Simulation summary

When gaseous Y(OMe)2⁻ (singlet, anion of: dimethoxoyttrium) is calculated with ωB97X-D3(BJ), the r(Y-O) (center to ligand) is 2.040 Å and the O–Y–O angle is 119 degrees.
When the second intermediate (Int2) for HF2⁻ attack on Y(OH)2(H2O)-OY(OH)2(H2O) (a cluster representing Y2O3) leading to Y–O bond rupture in water (3 further explicit waters, etchant at 1 mol/L, a path on which the metal first binds the new group; at this point: with the bond whole and a new group other than water on the metal) is calculated with B3LYP-D4/C-PCM, the length of the Y–O bond to the leaving group is 2.303 Å.